(110)-oriented Al3NiPtRh surface (space group P4mm), 8.3 Å thick layer | DFT-r2SCAN | N(E) within ~0.2 eV of EF: 0.455 states/eV per atom
(100)-oriented CuEuOSe surface (space group P4/nmm), 5.9 Å thick layer | DFT-HSE06 | computed energy gap: 0.00 eV